{"compound": "Pt adsorbed on free-standing single-layer 2H-WSe2", "method": "r2SCAN+rVV10", "remark": "the carrier is lower when delocalised; such values missed their lab check", "(1+/0) CTL above the VBM [eV]": -0.69, "donor ionization energy (1+/0) [eV]": 2.39, "vacuum-referenced (+1/0) charge transition level [eV]": -6.04}
{"compound": "a-InGaZnO (In:Ga:Zn = 1:1:2)", "system": "O atom (bonded to 2 In and 2 Zn; 3.36 Å from the defect) at an O vacancy (charge +2; the missing O was bonded to 1 Ga and 2 Zn; nearest metals Zn at 2.4 Å, Zn at 2.5 Å, Ga at 3.0 Å, Zn at 3.6 Å and Zn at 3.6 Å)", "method": "r2SCAN", "remark": "such values missed their lab check; a learned potential made the glass", "¹⁷O quadrupole coupling C_Q (eQV_zz/h) [MHz]": 2.20, "η_Q": 0.35}
{"compound": "indium gallium oxide (amorphous, 3 In per 1 Ga)", "system": "O atom (neighbours In at 2.11 Å (which has 6 O), In at 2.17 Å (6 O), In at 2.17 Å (6 O)), quenched, defect-free, sample ID 4, 1 eV broadening applied, energy calibrant: measured ZnO peak", "method": "LAK with a full core hole on r2SCAN geometries", "remark": "not checked against measurements; a learned potential made the glass", "X-ray absorption cross-section σ at O K-edge peak 1 of 2 [Mb]": 1.08, "cross section at the 2nd of 2 maxima in the O K-edge NEXAFS [Mb]": 0.87}
{"compound": "amorphous InGaZnO4 with a low mass density of 4.75 g cm⁻³", "system": "O atom (bonded to 2 In and 2 Zn; 3.02 Å from the defect) at an O vacancy holding one H (charge +1; as H on metal; the missing O was bonded to 2 In, 1 Ga and 1 Zn; nearest metals Ga at 2.0 Å, In at 2.0 Å, In at 2.5 Å, Zn at 2.8 Å and Zn at 3.5 Å)", "method": "LAK on r2SCAN geometries", "remark": "such values missed their lab check; a learned potential made the glass", "¹⁷O quadrupole coupling C_Q (eQV_zz/h) [MHz]": -1.89}